First-principles data

monoclinic hafnium oxide, F-N pair (F(i)–N(O)), charge -1, spin 1/2, on the O site with 3 Hf at a mean 2.08 Å, about C1 symmetry, nucleus: Hf with 6 O at 2.04 to 2.27 Å and 1 N at 2.15 Å, 2.15 Å from the atom with the most spin; PBEsol on HSE06 geometries (remark: this charge is never the stable one; the isotropic part lacks core polarization); A_iso(¹⁷⁷Hf): -16.1 MHz; axial hyperfine constant b of hafnium-177 with A∥ = a + 2b: -0.44 MHz
alpha-quartz SiO2 (P3221), As on Si's site next to interstitial H, charge +1, spin 1/2, about C1 symmetry, nucleus: Si with 4 O at 1.60 to 1.65 Å, 3.19 Å from the atom with the most spin; r²SCAN on HSE06 geometries (remark: this charge is never the stable one; the isotropic part lacks core polarization); Fermi-contact hyperfine coupling a for silicon-29: -15.8 MHz; ²⁹Si dipolar hyperfine coupling T (A∥ = a_iso + 2T): -1.46 MHz
disilicon dinitride oxide (Si2ON2) (Cmc2_1), W dopant on a Si site; DFT-r2SCAN; distance between W and its nearest neighbor O in the 0 charge state: 1.88 angstrom; W off-site displacement, q = 0: 0.24 angstrom; distance between W and its nearest neighbor O in the -1 charge state: 1.76 angstrom; W off-site displacement, q = -1: 0.72 angstrom
bare Co(0001) slab, reaction CoCp2 → C10H9Co* + H* (by C-H scission; CoCp2 = bis(cyclopentadienyl)cobalt) at a full inhibitor layer of (dimethylamino)trimethylsilane (bound by SiMe3(NMe2) → SiC5H14N* + ½ H2; 2.0 per nm²), less one molecule per cell,, 1.47 nm² cell, gas at 10 Pa; transition-state theory on optB88-vdW//r²SCAN+rVV10 (remark: not checked against measurements; its electronic state is in doubt; with estimated vibrations); Arrhenius activation energy of the reaction from the adsorbed state at 250 °C: 0.30 eV; lg(k/s⁻¹) for the reaction starting from the adsorbed state, 250 °C: 8.3; log10(k_rev/s⁻¹) at 250 °C: 4.8; log10 of the reactive sticking probability at 250 °C: 0.0
bare Ru(0001), reaction Hf(NMe2)4 → Hf(NMe2)3* + NMe2* (Hf(NMe2)4 = tetrakis(dimethylamido)hafnium) at a full inhibitor layer of 2,2,6,6-tetramethyl-3,5-heptanedione (enol) (bound by Hthd → C11H19O2* + ½ H2; 1.9 per nm²), 1.57 nm² cell, gas at 10 Pa; transition-state theory on rev-vdW-DF2//r²SCAN+rVV10 (remark: not checked against measurements; from a constrained structure, not a true saddle; the final products' energy is unknown; with estimated vibrations); log₁₀ of the net reaction rate per surface site (s⁻¹) at 150 °C, side reactions ignored: -60.8; log₁₀ of the net reaction rate per surface site (s⁻¹) at 250 °C, side reactions ignored: -50.4; log₁₀ of the net reaction rate per surface site (s⁻¹) at 350 °C, side reactions ignored: -43.4
gas-phase dissociative ionization e⁻ + WCp(CO)2(NO) → WCp(CO)(NO)⁺ + CO + 2 e⁻; B2GP-PLYP-D3(BJ)//ωB97X-D3(BJ) (remark: not checked against measurements; spin-contaminated); thermodynamic energy threshold E_thr at 0 K: 10.57 eV
bare W(110) slab, MoOCl4 adsorbed on a full inhibitor layer of 3-hexyne (bound by hexyne → C6H9* + ½ H2; 3.4 per nm²), 1.48 nm² cell; transition-state theory on r²SCAN+rVV10 (remark: not checked against measurements; each molecule is taken to wait as the bound ion; the adsorbed precursor is ionized, so this holds only at about one per cell; with estimated vibrations); Arrhenius desorption activation energy of the intact molecule at 400 °C: 1.60 eV; lg(A/s⁻¹) for desorption of the undissociated molecule, T = 400 °C: 16.6; common logarithm of k_des in s⁻¹ for the molecularly adsorbed species leaving intact at 250 °C: 1.1; common logarithm of k_des in s⁻¹ for the molecularly adsorbed species leaving intact at 400 °C: 4.6; common logarithm of k_des in s⁻¹ for the molecularly adsorbed species leaving intact at 550 °C: 6.8
wurtzite indium nitride (P6_3mc), O dopant on a N site, charge +1, no free-carrier scattering, 1e20 defects/cm³, averaged over directions; PBEsol (partly with r²SCAN force constants) + T-matrix and Boltzmann transport (remark: the same calculation in r2SCAN missed its lab check on dopants that give free carriers; the defect's scattering is probably a little low; the host's gap nearly or wholly closes in this functional); reduction in lattice thermal conductivity at 300 K: 17 %; added lattice thermal resistivity Δ(1/κL) at 300 K: 1.8 m K/kW
Si-terminated Mo5Si3(110) with an adlayer of C6H6, 1.68 nm² cell; rev-vdW-DF2; WF at 0.6 per nm²: 4.69 eV; average QTAIM (Bader) charge per adsorbate at 0.6 nm⁻²: 0.02 e; WF at 1.2 per nm²: 4.60 eV; average QTAIM (Bader) charge per adsorbate at 1.2 nm⁻²: -0.01 e; WF at 1.8 per nm²: 4.59 eV; average QTAIM (Bader) charge per adsorbate at 1.8 nm⁻²: -0.02 e
water interstitial (H2O or 2 OH) in amorphous In-Ga-Zn oxide of atomic ratio In:Ga:Zn = 4:2:3, at a site beside a void where it rests at charge 0 as two hydroxyls, with O bonded to Zn at 2.12 Å, In at 2.18 Å, In at 2.21 Å, and O bonded to In at 2.19 Å, In at 2.25 Å, In at 2.43 Å; HISS (remark: a learned potential made the glass; not checked against measurements, and a related check on crystals missed; one site in one model); E(2 OH) − E(intact molecule): -0.70 eV
free-standing α-Al2O3(11-20) thin film (corundum, R-3c, 6 cation layers), indexed on a 4.8 × 4.8 × 13.0 Å cell, with 5 H2O taken up on each face per 36 Å² cell; PBEsol on r²SCAN+rVV10 geometries (remark: not checked against measurements); ΔE vs. bulk α phase (R-3c) + free H2O at 0 K: -157.0 meV per cation
amorphous 3:1:1 indium-gallium-zinc oxide, O atom (bonded to 2 In, 1 Ga and 1 Zn; 2.62 Å from the defect) at interstitial H (charge +1; as a hydroxyl; nearest metals Ga at 2.5 Å, Zn at 2.6 Å, In at 2.7 Å, In at 2.9 Å and In at 3.1 Å); HSE06 on r²SCAN geometries (remark: such values missed their lab check; a learned potential made the glass); ¹⁷O C_Q: -3.04 MHz
dimerized Si(100)-(2×1) with one terminal Si-H bond per dimer atom, etch step (*Si)2(*SiH)Si(OH) + H2O(g) → (*Si)(*SiH)Si(OH)2 + *SiH (H2O breaking the Si-Si back bond), 1.18 nm² cell; HSE06-D3(BJ)//r²SCAN+rVV10 with a ωB97M-V cluster correction (remark: not checked against measurements); initial-state adsorption energy Ead (negative for binding): -0.45 eV; ΔE_rxn from isolated reactants to product: -0.39 eV
isolated neutral C–Sb atom pair, lowest electronic state found, classical scattering by the repulsive part of the potential, Sb striking C at rest, by laboratory energy; scalar-relativistic r²SCAN (remark: not checked against measurements); stopping cross section due to elastic nuclear collisions at 1114 eV: 522 eV Å²; stopping cross section due to elastic nuclear collisions at 3341 eV: 886 eV Å²; stopping cross section due to elastic nuclear collisions at 11137 eV: 1410 eV Å²; stopping cross section due to elastic nuclear collisions at 33412 eV: 1830 eV Å²
antipolar orthorhombic (Pbca) HfO2 with La on 12.5% of the cation sites and compensating vacancies on 3.12% of the O sites, stress-free, one quasi-random Hf28La4O62 cell; HSE06 on r²SCAN+rVV10 geometries (remark: not checked against measurements); E − E_Pca2_1: 2.7 meV per formula unit
atomic H adsorbate on the Al(111) slab, 2.0 H atoms/nm², most stable site; rev-vdW-DF2; h_H above the clean-surface top atomic plane: 0.74 angstrom; d_min(H–Al): 1.92 angstrom; QTAIM charge of H: -0.91 e
zinc-blende Si0.5Ge0.5 (F-43m), N dopant on a Si site, an ordered alloy, charge +1, Td symmetry, atom: the defect's N, with 4 Ge as neighbours; DFT-r2SCAN; highest single-atom vibrational wavenumber with all other atoms frozen: 397 1/cm; second-highest vibrational wavenumber from the single-atom partial Hessian (all other atoms frozen): 396 1/cm; lowest vibrational wavenumber from the single-atom partial Hessian (all other atoms frozen): 396 1/cm
fully passivated Ge(100)-2×1 with one OH on each dimer atom along one side of the row and one H on each along the other, band of the O-H stretch of hydrogen-bonded OH bonded to Ge (one mode per cell) at the reacting site after the step O-H* + Hf(NEtMe)4 → O-Hf(NEtMe)3* + HNEtMe, 1.3 nm² cell; DFT-PBEsol (remark: not checked against measurements; the product may have lower forms; rough, from few k-points); IR intensity per cell summed over both in-plane directions: 960 km/mol
substitutional O at the N site in an amorphous ZrO2 stack between TiN(001) electrodes with 5.2 extra O/nm², in the electrode's outer plane at interface 1, at a site bonded to 5 Ti, 8.6×10¹³ per cm²; DFT-PBEsol (remark: one site in one model; not checked against measurements); formation energy at the metal gate Fermi level, chemical potentials from O2 and N2 molecules: -2.54 eV
gaseous SiF2I, name: difluoroiodosilyl radical; CCSD(T)//ωB97X-D3(BJ) (remark: not checked against measurements); vertical ionization energy: 9.19 eV; EA (vertical): 1.93 eV; adiabatic electron affinity Eea: 2.87 eV; vertical detachment energy of the anion: 3.52 eV
amorphous 2:1:1 indium-gallium-zinc oxide, O atom (bonded to 2 In and 1 Ga at 1.85 to 2.15 Å), defect-free, quenched sample 1; r²SCAN with semicore states (remark: such values missed their lab check; a learned potential made the glass); ¹⁷O C_Q: 4.45 MHz
gaseous LaCl3(OH2)⁺, doublet, cation of: aquatrichlorolanthanum; ωB97X-D3(BJ); max. Hirshfeld spin on any one Cl atom: 0.49; Hirshfeld spin population on the aqua ligand: 0.0
Si-Si bond cleavage in SiH2(OH)-Si(SiH3)3 (a cluster model of silicon) by OH⁻ in aqueous solution, 3 further explicit waters, etchant at 1 mol/L, associative path; PBE0-D3(BJ)/SMD//B3LYP-D4 (remark: this method missed its lab check); Gibbs free energy of activation ΔG‡ at 25 °C for the greatest climb from the reactants or any previously reached minimum: 64.2 kJ mol⁻¹; lg(k/s⁻¹) per bond from Eyring theory at 25 °C and c(etchant) = 1 mol/L: 1.5
amorphous 2:2:1 indium-gallium-zinc oxide, O atom (bonded to 1 In and 2 Ga at 1.83 to 2.06 Å), defect-free, quenched sample 4; LAK on r²SCAN geometries (remark: such values missed their lab check; a learned potential made the glass); ¹⁷O C_Q: 4.95 MHz